Computed values

Compound, Space group, Case, Theory, Result
ZnAl2SiN4, I-42m, -, PET-MAD-S 1.6 (machine-learned potential), average volume per atom 10.3 Å^3/atom
thulium oxyselenide, "P-3m1, trigonal", in the unit cell of Tm2O2S, SCAN+rVV10, maximum atom-resolved spin moment 1.965 Bohr magnetons